Calculated properties

MoCl₅–graphene adsorption complex (freestanding sheet), adsorbed as the whole molecule, 0.77 per square nanometre; r2SCAN+rVV10; shortest nonbonded distance from adsorbate Cl to surface C 3.46 Å; largest change in Mo-Cl bond length on adsorption 0.058 Å